Simulation summary

LDA predicts that BeHg7SSe7 in P3m1 (remark: doubtful: it includes the strain energy of another functional's geometry) has an E_f of -0.23 eV per atom.